Crystal  Symmetry  Case  Theory  Remark  Result
monoclinic MgZnGe3O8  #8  neutral Ge-site vacancy (site 1 of 2), 26-site supercell  PBE0  -  calculated widest gap in the density of states around E_F 2.622 eV; calculated electronic gap between occupied and empty levels 2.099 eV; total spin moment per cell 4 Bohr magnetons; largest atomic spin magnetic moment 0.666 Bohr magnetons
monoclinic Ta3Nb8  #12  -  WC  -  average DOS within approximately ±0.4 eV of the Fermi level 1.411 states/eV per atom
monoclinic Sn2GeSi3N8  #8  S at the N position (site 1 of 6), 1-in-16 replacement  r²SCAN  -  unit-cell parameter a 10.20 Å; unit cell dimension b 5.892 Å; cell length c 6.014 Å; average distance from the dopant site to its 4 nearest neighbors 2.355 Å; relative variation of the volume per atom 5.656 %
cubic Mg3ZnO4  #215  neutral Zn-site vacancy, vs. pure elements, 32 atoms/cell  LDA  -  formation energy 7.22 eV
NbGe  -  (001) film, about 10 Å thick  MS-PBEl  -  average DOS within approximately ±0.2 eV of the Fermi level 0.472 states/eV per atom
monoclinic Ag2Zn3Al2  #12  neutral B interstitial, 28-site supercell  GGA-PBEsol  -  average DOS within approximately ±0.4 eV of the Fermi level 0.301 states/eV per atom
orthorhombic MgCdZn2O4  #25  neutral Zn-site vacancy, vs. pure elements, 32 atoms/cell  LDA  doubtful: it includes the strain energy of another functional's geometry  formation energy 6.10 eV
ε-Fe5Al8  -  Ru at the Fe position (13-fold site), 1-in-10 replacement  WC  doubtful: it includes the strain energy of another functional's geometry  substitutional energy -0.40 eV